First-principles data

| compound | space group | system | functional | remark | result |
|---|---|---|---|---|---|
| bare Rh(111) | - | band of the symmetric B-F stretch of F bonded to B (one mode per cell) at the reacting site before the step F* + BF2* → BF3 (earlier: BF3 dissociates at its bond to F), 1.0 nm² cell | DFT-PBEsol | - | mean bond distance of the stretching bonds 1.357 Å |
| Ti2Ni-type Mg2Pd | - | r2SCAN structure | PBEsol + Boltzmann transport with a constant mean free path | the same calculation in r2SCAN missed its lab check | apparent Hall density at T = 295 K based on the magnitude of the average R_H 4.92 ×10²² cm⁻³; μ_H/λ at 295 K (mean free path λ in nm) 0.792 cm²/Vs |
| additional gold atom in the amorphous W50Si20N30 matrix | - | relaxed from the largest voids, mean over sites | PBEsol on r2SCAN geometries | the same calculation in r2SCAN missed its lab check; a learned potential made the glass; single hops understate the barrier to diffusion | lowest single-hop migration barrier 1.88 eV |
| beta-gallium sesquioxide | C2/m | vacant gallium site neighboring substitutional calcium on the gallium site (VGa–CaGa), charge -1, spin 1/2, on the Ga site with 4 O at a mean 1.84 Å and the Ga site with 6 O at a mean 2.00 Å, about C1 symmetry, nucleus: O with 1 O at 1.30 Å, 1 Ga at 2.18 Å and 1 Ca at 2.37 Å, with the most spin | hybrid DFT (HSE06) | the sign means little, as η is near 1 | quadrupolar coupling constant χ of oxygen-17 15.1 MHz; EFG asymmetry (V_xx − V_yy)/V_zz 0.91 |